| formula | system | method | remark | Al 2p3/2 core-level binding energy (CLBE, Fermi-level reference, aligned to one measured peak) [eV] | XPS chemical shift of Al 2p3/2 from the substrate component [eV] | Al 2p3/2 core-level shift excluding final-state screening, relative to the same line of the substrate [eV] | screening component of the substrate-referenced aluminum 2p3/2 binding-energy shift [eV] |
|---|---|---|---|---|---|---|---|
| clean (111) surface of aluminum | surface Al atom (bonded to 7 Al, and to C of the adsorbate; 0.2 Å above the adsorbate-free surface's top heavy atom) beside intact adsorbed CO2, surface coverage 0.91 nm⁻² | r2SCAN ΔSCF on r2SCAN+rVV10 geometries | its lab check passed, but had no case like this; at best metastable, as a reacted form is lower | 72.64 | -0.01 | -0.05 | 0.04 |